Formula & System & Theory & Remark & Drop in κ$_{lat}$ at T = 300 K [%] & Increase in inverse thermal conductivity at 300 K [m K/kW] \\
\hline
ZnTe & substitutional In on the Zn site, charge +1, no free-carrier scattering, 1e20 defects/cm³ & r²SCAN + T-matrix and Boltzmann transport & this method missed its lab check on dopants that give free carriers; the defect's scattering is probably a little low; the change in the bonds probably reaches beyond the atoms calculated & 12 & 7.6 \\